Calculated properties

1. ZnIn2Se4 (space group P-42m): HSE mean electron mass 0.15 electron masses
2. half-Heusler TiIrAs: MACE-MPA-0 (machine-learned potential) (remark: without LO-TO splitting) top optical phonon 227 cm⁻¹
3. AuBiTe2 (space group R-3m): TPSS energy of formation -0.05 eV per atom
4. Mg3Sc4Ti (space group No. 123): PET-OMat-S (machine-learned potential) volume 22.8 Å³ per atom
5. strontium dioxide (SrO2) (space group No. 63), ε_[100] = -1%, uniaxial: HSE06+BSE binding energy of the lowest direct exciton 2.551 eV
6. gallium orthotantalate (GaTaO4) (space group No. 216), at the lattice parameters of GaVO4: r²SCAN (remark: without LO-TO splitting) top optical phonon 1244 cm⁻¹
7. WCu2 (space group No. 191): GGA-PBEsol (remark: doubtful: two programs disagree under PBEsol) lowest optical phonon at the zone centre (negative if imaginary) 48.47 cm⁻¹
8. YPd2Ge2 (space group I4/mmm), +0.5% uniaxial strain along [100]: GGA-PBEsol lowest optical phonon at the zone centre (negative if imaginary) 76.90 cm⁻¹